Simulation summary

When ordered Ga0.75Al0.25As (No. 38) is calculated with GFN1-xTB (tight binding), the mean atomic volume is 23.4 Å³ per atom.
When In5AlAs6 (No. 115) is calculated with PET-MAD-S 1.6 (machine-learned potential), the mean atomic volume is 27.4 Å³ per atom.